DFT results

- Mg4O9V2(10-14) surface in P-3c1: r²SCAN VBM depth below vacuum 6.48 eV
- MgN2Ti(010) surface in Pnma: r²SCAN VBM depth below vacuum 4.85 eV